[r2SCAN with independent particles and r2SCAN's gap] SnCaCs2H6 (space group P4mm): ion-clamped dielectric constant within the independent-particle approximation (IPA) = 8.75, spread of the absorption onset energy E_onset between polarisations = 1.48 eV
[r2SCAN+rVV10 with independent particles and HSE06's gap] InScOCl2 (space group Cmcm): ion-clamped dielectric constant within the independent-particle approximation (IPA) = 4.42, V-number = 14.0, spread of the absorption onset energy E_onset between polarisations = 0.42 eV, photovoltaic efficiency limit for an absorber thickness of 500 nm = 2.2 %, α(589 nm) = 0.00 per μm
[r2SCAN+rVV10 with independent particles and r2SCAN+rVV10's gap] LiIn2PS2 (space group P-4m2): ion-clamped dielectric constant within the independent-particle approximation (IPA) = 6.65, spread of the absorption onset energy E_onset between polarisations = 0.34 eV
[an independent-particle absorption spectrum (r2SCAN+rVV10, shifted to HSE06's gap)] NaB5C (space group Pnma): ion-clamped dielectric constant within the independent-particle approximation (IPA) = 5.75, static birefringence Δn (IPA) = 0.064, independent-particle refractive index in the long-wavelength limit = 2.40, spread of the absorption onset energy E_onset between polarisations = 1.25 eV, calculated absorption onset relative to the band gap = 1.12 eV